We ran DFT-PBEsol on a neutral Ge monovacancy in ordered Sn0.5Ge0.5P0.5As0.5 in #8 (36-atom supercell) and found that its mean radial shift ⟨Δr⟩ of the defect's first neighbours (negative if inward) is 0.067 Å and its maximum host-atom displacement is 0.174 Å. When a neutral N monovacancy (next to 1 Ru and 3 W) in N2 Ru1 W1 in #156 (36-atom supercell) is calculated with DFT-PBE, the mean radial shift ⟨Δr⟩ of the defect's first neighbours (negative if inward) is -0.095 Å and the maximum host-atom displacement is 0.172 Å.